First-principles data

## Zr3Nb2Os3 [P63/mcm]
linear response in r²SCAN results
e-ph coupling parameter λ from the r²SCAN meta-GGA: 0.65

## Ac3ThBi4 [C2/m]
linear response in r²SCAN results
e-ph coupling parameter λ from the r²SCAN meta-GGA: 0.18

## TiPt6Sn [P4/mmm]
linear response in r²SCAN results
e-ph coupling parameter λ from the r²SCAN meta-GGA: 0.16

## Hf4TeS [P-3m1]
linear response in r²SCAN results
e-ph coupling parameter λ from the r²SCAN meta-GGA: 0.27

## Na3BaTa4O12 [Im-3]
linear response in r²SCAN results
e-ph coupling parameter λ from the r²SCAN meta-GGA: 0.21

## LaBi2 [Cmce]
linear response in r²SCAN results
e-ph coupling parameter λ from the r²SCAN meta-GGA: 0.35

## Zr2Nb5In [P4/mmm]
linear response in r²SCAN results
e-ph coupling parameter λ from the r²SCAN meta-GGA: 1.19

## In4SeS4 [I4/m]
linear response in r²SCAN results
e-ph coupling parameter λ from the r²SCAN meta-GGA: 0.48

## YZr6NbN8 [Fm-3m]
linear response in r²SCAN results
e-ph coupling parameter λ from the r²SCAN meta-GGA: 1.02

## Cr3BeSiB4 [Imm2]
linear response in r²SCAN results
e-ph coupling parameter λ from the r²SCAN meta-GGA: 0.41

## LiRuP [P4/nmm]
linear response in r²SCAN results
e-ph coupling parameter λ from the r²SCAN meta-GGA: 0.23

## ScZr6NbN8 [Fm-3m]
linear response in r²SCAN results
e-ph coupling parameter λ from the r²SCAN meta-GGA: 1.07